formula	symmetry	system	theory	remark	result
low-cristobalite SiO2(101) with 4.9 single silanol groups per square nanometre	-	reaction O-GaCl2* + Sb(SiMe3)3 → O-GaCl(Sb(SiMe3)2)* + SiMe3Cl (ligand swap with a co-reactant; following O-H* + GaCl3 → O-GaCl2* + HCl; the grafted Ga is bonded to one O and one OH of the surface), 1.63 nm² supercell	r2SCAN+rVV10	not checked against measurements	adsorption energy before reaction (negative if bound) -1.44 eV; reaction energy (from the separated reactants to the separated products) -0.55 eV; reaction energy (from the separated reactants to the separated products, at the best site found) -1.01 eV; reaction energy (from the separated reactants to the adsorbed products, before desorption) -1.23 eV; desorption energy of the gaseous product 0.68 eV
initially bare α-Al2O3(1-102), after replacing 8.2 O per nm² by S	-	1.22 nm² cell	r2SCAN+rVV10	a rebuilt layer, which a real surface needn't reach; from a provisional projection	mean S-Al ICOHP (added S bonded to 2 Al) -6.47 eV; mean S-Al bond order ICOBI (added S bonded to 2 Al) 0.92
tantalum phosphide (TaP)	I41md	suspended (100)-oriented film, 1.83 nm in thickness,, 11-layer slab at 300 K, current in the [010] direction, from site projections within atomic spheres	r²SCAN	magnetic here, unlike the bulk, perhaps spuriously; functionals differ widely on its moments; very sensitive to the Fermi level	share of the ballistic conductance (layer 1 from the top, Ta/P) 16.8 %; share of the ballistic conductance (layer 2 from the top, Ta/P) 9.7 %; share of the ballistic conductance (layer 3 from the top, Ta/P) 8.5 %; share of the ballistic conductance (layer 4 from the top, Ta/P) 5.7 %; share of the ballistic conductance (layer 5 from the top, Ta/P) 6.4 %; share of the ballistic conductance (layer 6 from the top, Ta/P) 5.8 %
amorphous mixed oxide of indium, gallium and zinc in the atomic proportions 1:1:2	-	Ga atom (neighbours O at 1.82, 1.83, 1.85 and 1.85 Å; nearest metal Zn at 2.99 Å), no defects, quench #8	r2SCAN ΔSCF	not checked against measurements; a learned potential made the glass	core-level Ga 2p binding-energy shift (relative to its element's mean in the defect-free film) -0.27 eV
zinc selenide (ZnSe)	-	H_i–H_i complex, charge 0, D2d symmetry, atom: the other of the defect's two H, with 1 H as neighbours	r²SCAN	-	on-site force constant (stiffest axis, with all other atoms held) 34.0 eV/Å²; on-site force constant (middle axis, with all other atoms held) 1.30 eV/Å²; on-site force constant (softest axis, with all other atoms held) 0.45 eV/Å²; harmonic zero-point energy with H less that with D 57 meV
bare AlN(10-10) surface	-	ordered monolayer of the carboxylic acid C3H6O2 (R-COOH → RCOO* + H*, R = ethyl, H* on a surface anion), coverage 2.59 molecules nm⁻², 2 per surface cell	rev-vdW-DF2	not checked against measurements	reaction energy per molecule (from the uncoated surface and the gas, negative if favourable) -4.65 eV; reaction energy per area (from the uncoated surface and the gas, negative if favourable) -12.0 eV/nm²
polar orthorhombic (Pca21) ZrO2 with Si on 3.12% of the cation sites and Ti on 3.12% of the cation sites	-	stress-free, one quasi-random Zr30SiTiO64 cell	r2SCAN+rVV10	the polar phase is strongly distorted	effective coordination number of O 3.1; mean bond length of O 2.095 Å
monoclinic zirconia	-	Si_Zr–Mg_Zr complex, charge -2, C1 symmetry, local vibrational mode: the 3rd highest of 3, mainly a stretch of O-Si	PBEsol at r2SCAN's lattice	its lab check passed, but had no case like this; the structure may be metastable in r2SCAN	harmonic wavenumber 844 cm-1
the aqueous cleavage of the Si-Ge bond of Si(OH)3-Ge(SiH3)3 (a cluster model of SiGe) by HF	-	3 further explicit waters, etchant at 1 mol/L, associative path	ωB97M-V/SMD//B3LYP-D4	this method missed its lab check	electronic energy of the product complex relative to the separated reactants -142.9 kJ/mol
bare (110)-oriented tungsten surface	-	C atom (in C5H5; bonded to H and 2 C, and to 2 W of the surface) of the adsorbed product of the step CoCp2 → Co(C5H5)* + C5H5*, adsorbed at an areal density of 0.88/nm²	PBEsol ΔSCF on r2SCAN+rVV10 geometries	its lab check passed, but had no case like this; the product may have lower forms	core-level C 1s binding energy (from the Fermi level, calibrated to one measured line) 284.41 eV
amorphous mixed oxide of indium, gallium and zinc in the atomic proportions 4:1:1	-	O atom (bonded to 3 In and 1 Zn; 2.80 Å from the defect) at interstitial H (charge -1; as a hydroxyl; nearest metals Zn at 2.4 Å, In at 2.5 Å, Zn at 2.7 Å, In at 2.8 Å and In at 3.0 Å)	HSE06 on r2SCAN geometries	such values missed their lab check; a learned potential made the glass; it may ionize in a larger cell; metals trap two of the electrons, and in HSE06 such forms are almost never as stable as charge +1	quadrupole coupling C_Q of ¹⁷O 3.84 MHz
reaction (Cp)* → cyclo[CCHCHCHCH]* + H* on Al-terminated RuAl(100) precovered with 3.7 I per nm²	-	supercell area of 1.07 nm²	harmonic transition-state theory on RPBE//rev-vdW-DF2	-	log10 of the forward rate constant in s⁻¹ (200 °C) -8.4; log10 of the forward rate constant in s⁻¹ (300 °C) -4.7; log10 of the forward rate constant in s⁻¹ (400 °C) -2.0; log10 of the backward rate constant in s⁻¹ (300 °C, per site at unit coverages) 0.9